At the ωB97M-V//r2SCAN+rVV10 level, SiH3(NiPr2) adsorbed on amorphous Al2O3 with 7.2 OH per nm² (coverage 0.90 per nm², intact) (remark: not checked against measurements; one small patch, and a learned potential made the glass; the surface is metastable, as it has a lower form) shows an electronic adsorption energy ΔE_ads, exothermic negative of -1.01 eV.
At the RPBE//rev-vdW-DF2 level, Ru(dmpd)2 adsorbed on Ru(10-15) (dmpd: 2,4-dimethylpentadienyl) (remark: the same calculation in rev-vdW-DF2 missed its lab check; some starts fell apart, so it may be short-lived) shows an adsorbate binding energy (negative = attractive) of -1.27 eV and a formation energy, ΔE_form, using solid Ru, CH₄ gas and H₂ gas as references of 14.96 eV.
According to RPBE, atomic F adsorbed on bare CoSi2(111), ending in a Si-Co-Si trilayer (surface concentration 0.91E14 cm-2) (remark: not checked against measurements) has an electronic adsorption energy ΔE_ads, exothermic negative of -4.66 eV and an adsorption energy relative to ½ F₂ of -3.67 eV.
According to rev-vdW-DF2//r2SCAN+rVV10, SiHCl3 adsorbed on hydroxylated monoclinic ZrO2(-111), with 4.5 bridging OH per nm² (coverage 0.75 per nm², intact) (remark: not checked against measurements; at best metastable, as a reacted form is lower in r2SCAN+rVV10; a bond of the surface opens) has an electronic adsorption energy ΔE_ads, exothermic negative of -1.79 eV.
According to rev-vdW-DF2, EtNH2 adsorbed on bare NiSi(010), in the setting Pnma, whose b is the shortest axis (coverage 0.89 per nm², intact) (remark: not checked against measurements; the thin slab distorts; the surface is metastable, as it has a lower form) has an electronic adsorption energy ΔE_ads, exothermic negative of -1.50 eV.
At the rev-vdW-DF2//r2SCAN+rVV10 level, acetic acid adsorbed on bare rutile TiO2(110) (molecular adsorption, coverage 0.87 nm⁻²) (remark: depends on the slab's thickness; at best metastable, as a reacted form is lower in r2SCAN+rVV10) shows an electronic adsorption energy ΔE_ads, exothermic negative of -1.36 eV.
At the r2SCAN+rVV10//rev-vdW-DF2 level, the BH₂N(C(CH₃)(NCH₃))(CH₃) surface species on iridium (111) (remark: the same calculation in rev-vdW-DF2 missed its lab check; a bond is so stretched that an adsorbate may be little more than its pieces; some starts fell apart, so it may be short-lived) shows an adsorbate binding energy (negative = attractive) of -3.53 eV and a formation energy relative to BH₃(g), NH₃(g), CH₄(g) and H₂(g) of 0.25 eV.
According to rev-vdW-DF2//r2SCAN+rVV10, AlEt3 adsorbed on bare Si0.5Ge0.5(100), with buckled dimers (p(2×2)) (molecular adsorption, coverage 0.82 nm⁻²) (remark: the same calculation in r2SCAN+rVV10 missed its lab check; one random arrangement of the alloy; counts from the monomer, though the vapour can be largely dimers; at best metastable, as a reacted form is lower in r2SCAN+rVV10) has an electronic adsorption energy ΔE_ads, exothermic negative of -1.17 eV.
According to RPBE//rev-vdW-DF2, MoO₂(ads) on Mo(321) (remark: the same calculation in rev-vdW-DF2 missed its lab check) has an adsorbate binding energy (negative = attractive) of -6.19 eV and a formation energy, ΔE_form, using solid Mo, H₂O gas and H₂ gas as references of -2.60 eV.
At the rev-vdW-DF2 level, CH2NH adsorbed on Hf/N-terminated HfN(100) (remark: this method missed its lab check) shows an adsorbate binding energy (negative = attractive) of -1.98 eV and an E_form (ref. CH₄(g), NH₃(g), H₂(g)) of 0.43 eV.
According to optB88-vdW//rev-vdW-DF2, NO adsorbed on Co/Si-terminated CoSi(100) (remark: the same calculation in rev-vdW-DF2 missed its lab check) has an adsorbate binding energy (negative = attractive) of -2.47 eV and an E_form (ref. NH₃(g), H₂O(g), H₂(g)) of 1.63 eV.
At the RPA+rSE@PBEsol//r2SCAN+rVV10 level, AlMe3 adsorbed on fluorinated monoclinic HfO2(001), with 7.6 bridging F per nm² (coverage 0.95 per nm², intact) (remark: not checked against measurements; one of several forms of this termination; counts from the monomer, though the vapour can be largely dimers; the surface is metastable, as it has a lower form) shows an electronic adsorption energy ΔE_ads, exothermic negative of -1.68 eV.
According to HSE06-D3//r2SCAN+rVV10, clean AlN(101̄0) with adsorbed AlCl₃ (molecular adsorption, coverage 1.08 nm⁻²) (remark: not checked against measurements; counts from the monomer, though the vapour can be largely dimers; at best metastable, as a reacted form is lower in r2SCAN+rVV10) has an electronic adsorption energy ΔE_ads, exothermic negative of -4.66 eV.
According to HSE06-D3//r2SCAN+rVV10, PF5 adsorbed on α-cristobalite SiO2(101) with 4.9 single silanols per nm² (coverage 0.61 per nm², intact) (remark: the same calculation in r2SCAN+rVV10 missed its lab check; at best metastable, as a reacted form is lower in r2SCAN+rVV10) has an electronic adsorption energy ΔE_ads, exothermic negative of -0.52 eV.
At the RPBE level, MeSH adsorbed on bare Cu(111) (molecular adsorption, coverage 1.14 nm⁻²) (remark: the same calculation in r2SCAN+rVV10 missed its lab check) shows an electronic adsorption energy ΔE_ads, exothermic negative of -0.13 eV.
According to rev-vdW-DF2, CH3NHCCH adsorbed on Al/Co-terminated CoAl(110) (remark: this method missed its lab check) has an adsorbate binding energy (negative = attractive) of -3.31 eV and an E_form (ref. CH₄(g), NH₃(g), H₂(g)) of 2.66 eV.
At the HSE06-D3//r2SCAN+rVV10 level, HfBr₄ on β-Si₃N₄(0001) with surface coverages of 6.0 NH₂/nm² and 6.0 NH/nm² (molecular adsorption, coverage 0.67 nm⁻²) (remark: not checked against measurements) shows an electronic adsorption energy ΔE_ads, exothermic negative of -1.64 eV.
According to r2SCAN+rVV10, Hf(OMe)4 adsorbed on bare W(110) (coverage 0.88 per nm², intact) (remark: this method missed its lab check; counts from the monomer, though the vapour can be largely dimers) has an electronic adsorption energy ΔE_ads, exothermic negative of -3.75 eV.
At the HSE06-D3//r2SCAN+rVV10 level, WCl₆ adsorbed on H-terminated Si(100)-(2×1) with one H per dimer atom (molecular adsorption, coverage 0.85 nm⁻²) (remark: not checked against measurements; the gap nearly closes, so it's sensitive to the cell and method) shows an electronic adsorption energy ΔE_ads, exothermic negative of -0.73 eV.
At the rev-vdW-DF2 level, adsorbed HI on the silicon-terminated (210) surface of HfSi (indexed with b < c < a) (remark: this method missed its lab check) shows an adsorbate binding energy (negative = attractive) of -0.74 eV.
At the HSE06-D3//r2SCAN+rVV10 level, ClF3 adsorbed on bare bixbyite In2O3(111) (coverage 0.56 per nm², intact) (remark: not checked against measurements; partly dissociated, with a bond stretched by over 18%; at best metastable, as a reacted form is lower in r2SCAN+rVV10) shows an electronic adsorption energy ΔE_ads, exothermic negative of -1.41 eV.
At the RPBE//rev-vdW-DF2 level, CH3CH(CH3)NCCH2 adsorbed on Si-terminated NiSi2(111) (remark: the same calculation in rev-vdW-DF2 missed its lab check) shows an adsorbate binding energy (negative = attractive) of -0.92 eV and an E_form (ref. CH₄(g), NH₃(g), H₂(g)) of 5.86 eV.
According to r2SCAN+rVV10//rev-vdW-DF2, CH₃N(CH₃)CCH adsorbed on the Al/Ni termination of NiAl(110) (remark: the same calculation in rev-vdW-DF2 missed its lab check) has an adsorbate binding energy (negative = attractive) of -2.74 eV and an E_form (ref. CH₄(g), NH₃(g), H₂(g)) of 4.74 eV.
At the RPBE//rev-vdW-DF2 level, HBr on Si-terminated NbSi₂(101̄2) (remark: the same calculation in rev-vdW-DF2 missed its lab check) shows an adsorbate binding energy (negative = attractive) of 0.04 eV.